glassy SiBaLaON (26.7 at.% Si, 7.6 at.% Ba, 3.8 at.% La, 51.9 at.% O and 9.9 at.% N) by r²SCAN+rVV10 (remark: a learned potential made the glass) -> density 3.759 g/cm³, Young's modulus 78.3 GPa, mean coordination of the cations 5.01, mean bond length 2.133 Å, formation energy -2.84 eV/atom
glassy aluminum yttrium hafnium oxide (Al0.57Y0.33Hf0.1O1.55) by r²SCAN+rVV10 (remark: a learned potential made the glass) -> density 4.625 g/cm³, Young's modulus 137 GPa, mean coordination of the cations 5.29, mean bond length 2.040 Å, formation energy -3.50 eV/atom
glassy SiTaYON (15.6 at.% Si, 14.4 at.% Ta, 1.9 at.% Y, 64 at.% O and 4.1 at.% N) by a learned potential -> density 4.693 g/cm³, number density 65.85 atoms/nm³, mean coordination of the cations 4.726
glassy Al-Ti-Hf-O (cation ratio Al:Ti:Hf = 76:16:8) by r²SCAN+rVV10 (remark: a learned potential made the glass) -> density 3.972 g/cm³, Young's modulus 148 GPa, mean coordination of the cations 4.94, mean bond length 1.867 Å, formation energy -3.27 eV/atom
melt-quenched amorphous Ni-Al-Y-Ta (23 at.% Al, 22 at.% Y and 5 at.% Ta, balance Ni) by r2SCAN (remark: a learned potential made the glass) -> density 6.673 g/cm³, mean coordination 11.7, mean bond length 2.796 Å, formation energy -0.390 eV/atom
amorphous Ti52Nb48 oxide by r²SCAN+rVV10 (remark: a learned potential made the glass) -> density 4.319 g/cm³, Young's modulus 98.5 GPa, mean coordination of the cations 5.71, mean bond length 1.958 Å, formation energy -3.05 eV/atom
amorphous Si76Al24 oxide by r²SCAN+rVV10 (remark: a learned potential made the glass) -> density 2.289 g/cm³, Young's modulus 69.7 GPa, mean coordination of the cations 4.00, mean bond length 1.645 Å, formation energy -2.98 eV/atom
glassy HZO (Zr:Hf = 92:8) by r²SCAN+rVV10 (remark: a learned potential made the glass) -> density 5.830 g/cm³, Young's modulus 147 GPa, mean coordination of the cations 6.55, mean bond length 2.135 Å, formation energy -3.66 eV/atom
glassy tantalum bismuth titanium barium oxide (Ta0.58Bi0.19Ti0.16Ba0.07O2.125) by r²SCAN+rVV10 (remark: a learned potential made the glass) -> density 7.305 g/cm³, Young's modulus 78.9 GPa, mean coordination of the cations 5.90, mean bond length 2.122 Å, formation energy -2.86 eV/atom
glassy Se-Ge-Te-As (25 at.% Ge, 18 at.% Te and 14 at.% As, balance Se) by r²SCAN+rVV10 (remark: a learned potential made the glass) -> density 4.622 g/cm³, Young's modulus 18.3 GPa, mean coordination 2.65, mean bond length 2.468 Å, formation energy -0.0886 eV/atom
amorphous Hf71Al19Zr10 oxide by r²SCAN+rVV10 (remark: a learned potential made the glass) -> density 8.081 g/cm³, Young's modulus 150 GPa, mean coordination of the cations 6.13, mean bond length 2.066 Å, formation energy -3.63 eV/atom
amorphous Hf30Ta29Al25Sc16 oxide by r²SCAN+rVV10 (remark: a learned potential made the glass) -> density 6.998 g/cm³, Young's modulus 133 GPa, mean coordination of the cations 5.75, mean bond length 2.014 Å, formation energy -3.39 eV/atom
amorphous Fe57Co21Ta12Mo10 by r2SCAN (remark: a learned potential made the glass) -> density 9.762 g/cm³, mean coordination 12.7, mean bond length 2.646 Å, formation energy 0.148 eV/atom
amorphous Ge15Se68.8Te16.1 by a learned potential -> density 4.336 g/cm³, number density 30.41 atoms/nm³, mean coordination 2.319
melt-quenched amorphous Fe-B-Co-Ta (30 at.% B, 22 at.% Co and 5 at.% Ta, balance Fe) by r2SCAN (remark: a learned potential made the glass) -> density 8.280 g/cm³, mean coordination 11.9, mean bond length 2.411 Å, formation energy -0.0521 eV/atom
amorphous Zr53Hf47 oxide by r²SCAN+rVV10 (remark: a learned potential made the glass) -> density 7.356 g/cm³, Young's modulus 135 GPa, mean coordination of the cations 6.46, mean bond length 2.120 Å, formation energy -3.69 eV/atom